Simulation summary

r2SCAN predicts that Nb3AlC in Cmcm has a bulk modulus of 198 GPa.
HSE06, as a correction to r²SCAN+rVV10 gives the (001) surface of Cs2CuNbSe4 in Fddd an ionisation energy by HSE06 of 4.77 eV and an electron affinity by HSE06 at the most stable face of 2.23 eV.
r²SCAN+rVV10 predicts that Bi3Te4 in R-3m has an elongation of the equilibrium shape of 1, a flatness of the equilibrium shape of 2.09, a share of the equilibrium shape on its main form of face of 38 %, a mean surface energy of the equilibrium shape of 0.28 J/m², a formation energy of a 5 nm particle of -0.104 eV per atom and a sphericity of the equilibrium shape of 0.86.
r2SCAN predicts that Mg2CdWO6 in R3 has a bulk modulus of 141 GPa.